We ran LAK + Boltzmann transport with a constant mean free path on carrollite (Co$_2$CuS$_4$) (r2SCAN-relaxed structure) (remark: not checked against measurements) and found that its transverse orbital magnetoresistance Δρ/ρ (averaged over three axes, with field times mean free path at 100 T nm) is 0.29 %, its transverse orbital magnetoresistance Δρ/ρ (averaged over three axes, with field times mean free path at 1000 T nm) is 8.3 %, its longitudinal orbital magnetoresistance Δρ/ρ (averaged over three axes, with field times mean free path at 100 T nm) is 0.17 % and its longitudinal orbital magnetoresistance Δρ/ρ (averaged over three axes, with field times mean free path at 1000 T nm) is 3.8 %. We ran r²SCAN on the point defect Ir$_{\mathrm{Ga}}$ in ZnGaInO$_4$ in P2/m, No. 10 (ordered cations, spin moment of 1 μB in the +3 charge state and 0 μB in the +2 charge state) (remark: one charge would lose its carrier to a band; such barriers missed their lab check, and real ones can be far lower) and found that its classical capture barrier from the configuration-coordinate curves (electron capture at charge +3) is 0.80 eV and its classical capture barrier from the configuration-coordinate curves (hole capture at charge +2) is 0.46 eV. We ran RPA+rSE@PBEsol//r2SCAN+rVV10 on NH$_3$ on the hydroxylated (001) facet of anatase-phase TiO$_2$ carrying 4.7 terminal OH groups per nm² (undissociated, 0.78 molecules/nm²) (remark: not checked against measurements; the real surface's reconstruction is left out; at best metastable, as a reacted form is lower in r2SCAN+rVV10) and found that its adsorption energy (negative if bound) is -0.89 eV. When cleavage of NH$_2$* into NH* and H* on Mo(110) with 7.1 NH per nm² preadsorbed (periodic surface cell of 1.12 square nanometres) is calculated with harmonic transition-state theory on r2SCAN+rVV10//rev-vdW-DF2 (remark: the same calculation in rev-vdW-DF2 missed its lab check on clean surfaces' barriers; the layer has a lower arrangement that the search missed; the barrier may be too high, as the path starts above the reactants' lowest state; the layer rearranges into a lower form than its reference; the search may have missed a lower arrangement of the layer), the log10 of the forward rate constant in s⁻¹ (200 °C) is 7.4, the log10 of the forward rate constant in s⁻¹ (300 °C) is 8.4 and the log10 of the forward rate constant in s⁻¹ (400 °C) is 9.1. We ran ωB97M-V/SMD//B3LYP-D4 on the third transition state in the aqueous cleavage of the Si-O bond of SiF-O at a corner of the cage Si4O6, whose other corners bear H (a cluster model of SiO2) by acid hydrolysis with H3O⁺ (3 further explicit waters, etchant at 1 mol/L, associative path; at this point: H transfer) and found that its Si-O Wiberg bond order (bond to the leaving group) is 0.45, its intrinsic atomic orbital charge on the central Si is 1.88 e and its intrinsic atomic orbital charge on the leaving O is -0.88 e. When a Zn$_{\mathrm{Si}}$-Cu$_{\mathrm{i}}$ pair in diamond cubic Si (charge 0, spin 1/2, about Cs symmetry, nucleus: Si with 4 Si at 2.35 to 2.36 Å, 3.81 Å from the atom with the most spin, mean of 2 alike) is calculated with PBEsol on HSE06 geometries, the net spin on the atom (in its Voronoi cell) is 0.014 electrons. We ran ωB97M-V//ωB97X-D3(BJ) on gaseous InF2 (name: indium difluoride) (remark: not checked against measurements) and found that its vertical ionization energy is 10.09 eV, its adiabatic ionization energy is 8.99 eV, its vertical electron affinity is 2.74 eV, its adiabatic electron affinity is 3.17 eV and its anion vertical detachment energy is 3.51 eV. When fluorine at an asymmetric Σ75 (3 -4 0)/(2 -11 10) grain boundary with a misorientation of 52.2° in CsCl-type NiAl (lowest-energy configuration from the search, coverage 3.25 nm⁻²) is calculated with LAK + Landauer transport (remark: the same calculation in r2SCAN missed its lab check on pure metals' clean boundaries; the solute changed the boundary's structure; a lower structure may exist; may not be converged), the specific resistance added to the clean boundary's is 0.235 fΩ m², the specific resistance is 1.01 fΩ m², the mean electron reflection probability (incident from the (3 -4 0) grain) is 50.8 %, the mean electron reflection probability (incident from the (2 -11 10) grain) is 51.3 % and the Landauer conductance per area is 0.5039 ×10¹⁵ S/m². When O hopping between interstitial positions in Nb in Im-3m, No. 229 is calculated with r2SCAN+rVV10 on rescaled r2SCAN geometries (remark: the same calculation in r2SCAN missed its lab check on diffusivities), the migration barrier for diffusion in three dimensions (without zero-point energy) is 1.17 eV and the migration barrier for diffusion in three dimensions (with zero-point energy from r2SCAN) is 1.15 eV. We ran PBE0-D3(BJ)//ωB97X-D3(BJ) on the MoOF$_3$···HF product complex formed by gas-phase abstraction from MoOF$_4$ by atomic hydrogen (doublet state) (remark: not checked against measurements) and found that its enthalpy at 298 K relative to the separated reactants is -178.2 kJ/mol. When one impact of a neutral 6.8 eV Xe atom on clean Pt(111) (incidence angle 30° from the surface normal, impact parameters 1.00 and 1.90 Å to two top-layer Pt atoms, slab at 0 K, depth measured from the topmost host atom, positive inward) is calculated with r2SCAN molecular dynamics (remark: one trajectory, not a mean), the kinetic energy of the slab (at 382.4 fs) is 2.33 eV. When a Si atom (in F2Si; bonded to 2 F, and to O and Si of the surface) of reacted SiF2 (turned into F2HOSi (with OH from the slab, on Si)) on α-cristobalite SiO$_2$(101) with 4.9 Q³ silanols/nm² (adsorbate coverage of 0.61 per nm²) is calculated with r2SCAN ΔSCF on r2SCAN+rVV10 geometries (remark: its lab check passed, but had no case like this; other products may be lower), the core-level Si 2p3/2 binding energy (from the vacuum level of the adsorbate-free surface, calibrated to one measured line) is 108.59 eV, the core-level Si 2p3/2 binding-energy shift (relative to the substrate's own line) is -0.05 eV, the initial-state part of the Si 2p3/2 shift (relative to the substrate's own line) is -0.12 eV and the final-state (screening) part of the Si 2p3/2 shift (relative to the substrate's own line) is 0.07 eV. We ran r2SCAN+rVV10 on the etch step (*N)HfF3 + H2O(g) → *NH + HfF3(OH)(g) (H2O breaking the last Hf-N back bond; once the site has reacted with 2 HF; Hf in place of the reacting Si atom; the site also has a dative bond to *NH2) on β-Si$_3$N$_4$(0001) slab capped with 6.0 NH$_2$/nm² and 6.0 NH/nm² (lateral cell size: 1.50 nm²) and found that its zero-point correction to the activation barrier (from the adsorbed state) is -0.08 eV, its zero-point correction to the transition-state energy (relative to the separated reactants) is 0.02 eV, its zero-point correction to the adsorption energy before reaction is 0.11 eV and its zero-point correction to the reaction energy (from the separated reactants to the separated products) is -0.02 eV. We ran HSE06 on a C dangling bond (backed by three Si) near the interface of nitrided SiO2 on 4H-SiC(11-20) (d = 0.8 Å into 4H-SiC from interface 2) (remark: one site in one model; this method missed its lab check) and found that its isotropic C-13 hyperfine coupling of the atom with the most spin (charge state 0) is 99.2 MHz. We ran scalar-relativistic r2SCAN on an isolated pair of neutral Cl and Ag atoms (lowest electronic state found, classical scattering by the repulsive part of the potential, Ag striking Cl at rest, by laboratory energy) (remark: not checked against measurements) and found that its nuclear stopping cross section (at 404 eV) is 576 eV Å², its nuclear stopping cross section (at 1213 eV) is 1080 eV Å², its nuclear stopping cross section (at 4043 eV) is 1940 eV Å² and its nuclear stopping cross section (at 12128 eV) is 2830 eV Å². We ran DD-RSH-CAM on F on O's site in monoclinic ZrO2 in P21/c (on the 4e site with 3 Zr + 1 O neighbours at a mean 2.21 Å) (remark: this method missed its lab check) and found that its transition level above valence band (+1/0) is 5.84 eV and its transition level below conduction band (+1/0) is 0.45 eV. When an excess Zn atom in non-crystalline Al$_3$O$_3$N (most stable site in each amorphous cell, cell-averaged) is calculated with DD-PBE0 on r2SCAN geometries (remark: not checked against measurements; a learned potential made the glass), the transition level above valence band (+2/0) is 3.84 eV. We ran scalar-relativistic CCSD(T) on a pair of neutral Ti and Y atoms in vacuum (lowest-energy state found, with respect to the isolated atoms) (remark: not checked against measurements) and found that its interaction energy (0.35 Å apart) is 4110.8 eV, its interaction energy (0.4 Å apart) is 2822.1 eV, its interaction energy (0.45 Å apart) is 2008.7 eV, its interaction energy (0.5 Å apart) is 1479.3 eV, its interaction energy (0.6 Å apart) is 855.3 eV and its interaction energy (0.7 Å apart) is 517.4 eV. We ran HSE06 on r2SCAN geometries on a Ga atom (neighbours O at 1.82, 1.84 and 1.88 Å; nearest metal Ga at 2.74 Å; 1.58 Å from the defect) with the most spin in its sphere at an O vacancy (charge +1; the missing O was bonded to 3 Ga; nearest metals Ga at 1.6 Å, Ga at 1.9 Å, Ga at 2.1 Å, Zn at 3.2 Å and Ga at 3.2 Å) in a-GaZnO (Ga:Zn = 2:1) (remark: not checked against measurements; a learned potential made the glass; this method's Ga and In couplings were 30 to 70% too small in two measured radicals; the isotropic part lacks core polarization; this form is never the stable one in HSE06) and found that its isotropic ⁶⁹Ga hyperfine coupling is 1358 MHz, its principal ⁶⁹Ga hyperfine value (smallest in size) is 1299 MHz, its principal ⁶⁹Ga hyperfine value (middle in size) is 1303 MHz and its principal ⁶⁹Ga hyperfine value (largest in size) is 1472 MHz. We ran PBE0-D3(BJ) on the gas-phase reaction GeMe2Cl2 → GeMeCl2 + Me and found that its Ge-C distance to the leaving ligand in the reactant is 1.927 Å, its total Wiberg-Mayer bond order to the leaving ligand is 0.90, its relaxed force constant of the bond that breaks is 274 N/m, its Bader charge on the leaving ligand in the reactant is -0.30 e and its electronic dissociation energy to unrelaxed fragments is 367 kJ/mol. We ran rev-vdW-DF2 on AlH$_3$I* → AlH$_3$* + I* on the Al-terminated θ-CuAl$_2$(001) surface and found that its Al-I distance in the transition state (breaking bond) is 4.14 Å, its magnitude of the transition state's imaginary frequency (rigid slab) is 22 cm-1 and its zero-point correction to the forward barrier is -0.03 eV. When the band of the N-N stretch of NH bonded to Al and N (mixed with the skeletal bend at Al bonded to four N; one mode per cell) at the reacting site after the step N2H4(g) → N2H3* + H* (at two bonded surface atoms (bare Al and bare N)) on clean AlN(10-10) (slab model with a cell area of 1.2 nm²) is calculated with rev-vdW-DF2 (remark: the product may have lower forms), the harmonic wavenumber is 908 cm-1. We ran ωB97M-V/SMD//B3LYP-D4 on the aqueous Si(OH)$_2$F-OSiH$_3$ + H$_2$SO$_4$ reaction (Si–O cleavage, SiO$_2$ cluster model) (microsolvated by 3 additional H2O, c(preassociated etchant) = 1 mol/L, associative path) (remark: this method missed its lab check; the change with temperature is unreliable) and found that its Gibbs energy barrier at 80 °C (largest rise from the reactants or any minimum reached first) is 83.2 kJ/mol, its log10 of the Eyring rate per bond in s⁻¹ (80 °C, 1 mol/L of preassociated etchant) is 0.6, its Gibbs energy barrier at 160 °C (largest rise from the reactants or any minimum reached first) is 100.6 kJ/mol and its log10 of the Eyring rate per bond in s⁻¹ (160 °C, 1 mol/L of preassociated etchant) is 0.8. We ran harmonic transition-state theory on r2SCAN+rVV10//rev-vdW-DF2 on the reaction hfac* + O* → CF3C(O)CC(CF3)O* + OH* on Ru(0001) (hfac: hexafluoroacetylacetonate) (remark: the same calculation in rev-vdW-DF2 missed its lab check on barriers; a much lower path may exist) and found that its log10 of the forward rate constant in s⁻¹ (200 °C, per site at unit coverages) is -7.5, its log10 of the forward rate constant in s⁻¹ (300 °C, per site at unit coverages) is -3.7, its log10 of the forward rate constant in s⁻¹ (400 °C, per site at unit coverages) is -1.1 and its log10 of the backward rate constant in s⁻¹ (300 °C, per site at unit coverages) is 2.6. When the O-transfer step from adsorbed CH$_3$C(C)O to the Cu(111) surface, CH$_3$C(C)O* → CH$_3$CC* + O* is calculated with optB88-vdW//rev-vdW-DF2 (remark: the same calculation in rev-vdW-DF2 missed its lab check), the activation barrier from the adsorbed reactant is 1.13 eV. We ran PBEsol on perovskite (SrTiO$_3$)_8 containing 4 substitutional Ba at Sr positions (one quasi-random cell, (110) film at +2% biaxial strain, space group Cc, pseudocubic axes a ≤ b) (remark: not checked against measurements; for one orientation of the dopants; the cell is polar, so this may be a frozen ferroelectric's response; omits the quantum motion that keeps real SrTiO3 non-polar; includes local shifts around the defects) and found that its ionic polarization from formal charges is 26.9 μC/cm². We ran rev-vdW-DF2//r2SCAN+rVV10 on Si2H6 adsorbed on bare β-Ga2O3(010) (coverage 0.73 per nm², reacted: split into Si2H5 (on O) and H (on Ga), 1 Si-H bond opened) (remark: not checked against measurements; the surface is metastable, as it has a lower form; other products may be lower) and found that its reactive adsorption energy from the gas (negative if exothermic) is -2.43 eV. When a C atom (bonded to 3 H and S) of intact adsorbed MeSO3H on Al$_2$O$_3$ (amorphous, 7.2 surface OH per nm²) (adsorbate coverage of 0.90 per nm²) is calculated with HSE06 ΔSCF on r2SCAN+rVV10 geometries (remark: its lab check passed, but had no case like this; one small patch, and a learned potential made the glass; the surface is metastable, as it has a lower form; at best metastable, as a reacted form is lower), the core-level C 1s binding energy (from the vacuum level of the adsorbate-free surface, calibrated to one measured line) is 291.25 eV. When a TiO$_2$/GeO$_2$ superlattice (anatase structure, (001) orientation) ((m, n) = (2, 2) cation layers, stress σ = 0, space group P21/m) is calculated with r2SCAN+rVV10 (remark: not checked against measurements), the effective coordination number of Ti is 5.9, the largest displacement of Ti from its ideal site is 0.04 Å and the largest displacement of O from its ideal site is 0.15 Å. We ran scalar-relativistic PBE0 on a pair of neutral Zn and Ga atoms in vacuum (head-on approach along the lowest potential curve found, at the stated c.m. energy) (remark: not checked against measurements) and found that its distance of closest approach (at 1000 eV) is 0.562 Å and its distance of closest approach (at 3000 eV) is 0.3926 Å. We ran rev-vdW-DF2 on Ru in place of one Ni atom 0.7 Å below the Si-terminated NiSi2(111) surface and found that its height of Ru above the clean surface's top atoms is -0.61 Å, its displacement of Ru from the lattice site is 0.10 Å, its distance from Ru to the nearest Si is 2.37 Å, its Bader charge of Ru is -1.36 e and its largest displacement of a host atom is 0.07 Å. When a Ga atom (bonded to 4 O; 3.41 Å from the defect) at an O vacancy (charge 0; the missing O was bonded to 4 In; nearest metals In at 1.7 Å, In at 2.3 Å, In at 2.6 Å, In at 2.7 Å and Ga at 3.4 Å) in amorphous multicomponent oxide with In, Ga and Zn cations in a mole ratio of 10:1:1 is calculated with r²SCAN (remark: not checked against measurements; a learned potential made the glass; it may ionize in a larger cell; with the core hole its sign may differ), the initial-state Ga 1s binding-energy shift (relative to its element's mean in the defect-free film) is 0.04 eV and the initial-state Ga 1s binding-energy shift (relative to the same atom without the defect) is -0.01 eV.